Formula	Case	Theory	Remark	Ir Bader charge (ground state) [e]	Atoms-in-molecules (AIM) charge on Ir with the core vacancy present and its charge counted [e]
bare Ir(111) surface	surface Ir atom (bonded to 9 Ir, and to C of the adsorbate; 0.2 Å above the adsorbate-free surface's top heavy atom; one of 3 alike) beside intact adsorbed Co(CO)3(NO), surface concentration Γ = 0.98 nm⁻²	r2SCAN on r2SCAN+rVV10 geometries	at best metastable, as a reacted form is lower	0.01	-0.14